DFT results

[GW (G0W0 from r2SCAN)] β-Y2Si2O7 (C2/m): calculated min. direct gap = 7.64 eV, quasiparticle residue at the top of the valence band = 0.80, Z(CBM) = 0.86, calculated energy gap including spin-orbit interaction = 7.64 eV, calculated smallest direct gap including spin–orbit coupling (SOC) = 7.64 eV
[GW (G0W0 from r2SCAN)] pyrite-type ZnSe2: calculated min. direct gap = 2.04 eV, quasiparticle residue at the top of the valence band = 0.77, Z(CBM) = 0.78, calculated energy gap including spin-orbit interaction = 1.72 eV, calculated smallest direct gap including spin–orbit coupling (SOC) = 2.03 eV
[DFT (r2SCAN)] CuScSnS3 (Pnma): calculated min. direct gap = 1.44 eV, calculated energy gap including spin-orbit interaction = 1.12 eV
[hybrid DFT (HSE06)] trigonal CdMg2Cs3Cl9 (P-3m1, #164): calculated min. direct gap = 4.79 eV, calculated energy gap including spin-orbit interaction = 4.60 eV
[DFT (r2SCAN)] KNa2IrO4 (I-4): calculated min. direct gap = 0.26 eV
[hybrid DFT (HSE06)] rhombohedral RuSm6O12 (R-3, #148) (remark: 4f levels left out): calculated min. direct gap = 1.03 eV
[hybrid DFT (HSE06)] AgP15 (P-1): calculated min. direct gap = 1.83 eV, calculated energy gap including spin-orbit interaction = 1.64 eV
[hybrid DFT (HSE06)] monoclinic TiMnLa2O6 (P2_1/c, #14): calculated min. direct gap = 3.26 eV